Computed values

RbLa2Cl6 [C2/c]; r2SCAN+rVV10; electrons per atom (filled shells, Cl 3p): 5.4; band centre from the Fermi level (filled shells, Cl 3p): -5.80 eV
Pa₂SI₈ [C2/m, monoclinic]; r2SCAN+rVV10; electrons per atom (filled shells, Pa 6d): 2.8; electrons per atom (filled shells, Pa 5f): 1.7; band centre from the valence band top (filled shells, Pa 5f): -1.16 eV; electrons per atom (filled shells, S 3p): 4.3; band centre from the valence band top (filled shells, S 3p): -2.02 eV; electrons per atom (filled shells, I 5p): 5.1
HfPd6In5 [Cmmm]; DFT-r2SCAN; electrons per atom (filled shells, Hf 5d): 2.8; band centre from the Fermi level (filled shells, Hf 5d): -3.19 eV; electrons per atom (filled shells, Pd 4d): 9.3; band centre from the Fermi level (filled shells, Pd 4d): -3.52 eV; electrons per atom (filled shells, In 5s): 1.0; band centre from the Fermi level (filled shells, In 5s): -6.72 eV
V₆Mn₅Fe [Immm, orthorhombic]; DFT-r2SCAN; electrons per atom (filled shells, V 3d): 3.9; band centre from the Fermi level (filled shells, V 3d): -1.98 eV; electrons per atom (filled shells, Mn 3d): 5.8; band centre from the Fermi level (filled shells, Mn 3d): -2.51 eV; electrons per atom (filled shells, Fe 3d): 6.7; band centre from the Fermi level (filled shells, Fe 3d): -3.07 eV
Sb(SeO₃)F [P2₁/m, monoclinic]; r2SCAN+rVV10; electrons per atom (filled shells, O 2p): 4.9; band centre from the valence band top (filled shells, O 2p): -3.12 eV; electrons per atom (filled shells, F 2p): 5.6; band centre from the valence band top (filled shells, F 2p): -4.14 eV
Y8CuGa2 [C2/m]; DFT-r2SCAN; electrons per atom (filled shells, Y 4d): 2.1; band centre from the Fermi level (filled shells, Y 4d): -1.26 eV; electrons per atom (filled shells, Cu 3d): 9.7; band centre from the Fermi level (filled shells, Cu 3d): -3.18 eV; electrons per atom (filled shells, Ga 4s): 1.2; band centre from the Fermi level (filled shells, Ga 4s): -6.32 eV
Cs₃KCu₂As₂ [Pm, monoclinic]; r2SCAN+rVV10; electrons per atom (filled shells, As 4s): 1.7; band centre from the valence band top (filled shells, As 4s): -9.89 eV; electrons per atom (filled shells, As 4p): 4.6; band centre from the valence band top (filled shells, As 4p): -1.63 eV
C₆H₁₁NO₂ [P2₁/c, monoclinic]; r2SCAN+rVV10; electrons per atom (filled shells, C 2p): 2.7; band centre from the valence band top (filled shells, C 2p): -4.46 eV; electrons per atom (filled shells, H 1s): 0.7; band centre from the valence band top (filled shells, H 1s): -4.78 eV; electrons per atom (filled shells, O 2p): 4.7; band centre from the valence band top (filled shells, O 2p): -3.06 eV
RaTc₂P₂ [I4/mmm, tetragonal]; DFT-r2SCAN; electrons per atom (filled shells, Tc 4d): 6.4; band centre from the Fermi level (filled shells, Tc 4d): -2.37 eV; electrons per atom (filled shells, P 3p): 3.8; band centre from the Fermi level (filled shells, P 3p): -3.95 eV
Hf₄BSe₅ [C2/m, monoclinic]; DFT-r2SCAN; electrons per atom (filled shells, Hf 5d): 2.8; electrons per atom (filled shells, B 2p): 2.8; band centre from the Fermi level (filled shells, B 2p): -2.33 eV; electrons per atom (filled shells, Se 4p): 4.5; band centre from the Fermi level (filled shells, Se 4p): -3.35 eV
Ag₃Br₂Cl [P3m1, trigonal]; r2SCAN+rVV10; electrons per atom (filled shells, Ag 4d): 9.9; band centre from the valence band top (filled shells, Ag 4d): -2.36 eV; electrons per atom (filled shells, Br 4p): 5.6; band centre from the valence band top (filled shells, Br 4p): -2.94 eV; electrons per atom (filled shells, Cl 3p): 5.6; band centre from the valence band top (filled shells, Cl 3p): -3.58 eV
Y₂NpO₆ [Immm, orthorhombic]; r2SCAN+U; electrons per atom (filled shells, O 2p): 4.7; band centre from the valence band top (filled shells, O 2p): -2.59 eV
C8H14O12Sr2 [P21/c]; r2SCAN+rVV10; electrons per atom (filled shells, H 1s): 0.5; band centre from the valence band top (filled shells, H 1s): -5.48 eV; electrons per atom (filled shells, C 2p): 2.4; band centre from the valence band top (filled shells, C 2p): -4.78 eV; electrons per atom (filled shells, O 2p): 4.9; band centre from the valence band top (filled shells, O 2p): -2.89 eV
La₂Cu₄Sn₃Ge [P-4m2, tetragonal]; DFT-r2SCAN; electrons per atom (filled shells, La 5d): 2.3; band centre from the Fermi level (filled shells, La 5d): -2.35 eV; electrons per atom (filled shells, La 4f): 0.2; band centre from the Fermi level (filled shells, La 4f): -1.64 eV; electrons per atom (filled shells, Cu 3d): 9.7; band centre from the Fermi level (filled shells, Cu 3d): -3.30 eV
Na₆AgCl₈ [Fm-3m, cubic]; DFT-r2SCAN; electrons per atom (filled shells, Ag 4d): 9.6; band centre from the Fermi level (filled shells, Ag 4d): -3.15 eV; electrons per atom (filled shells, Cl 3p): 5.7; band centre from the Fermi level (filled shells, Cl 3p): -2.15 eV
La₂Ni₅B₄ [C2/m, monoclinic]; DFT-r2SCAN; electrons per atom (filled shells, La 5d): 2.2; band centre from the Fermi level (filled shells, La 5d): -2.98 eV; electrons per atom (filled shells, La 4f): 0.2; band centre from the Fermi level (filled shells, La 4f): -2.05 eV; electrons per atom (filled shells, Ni 3d): 8.8; band centre from the Fermi level (filled shells, Ni 3d): -2.23 eV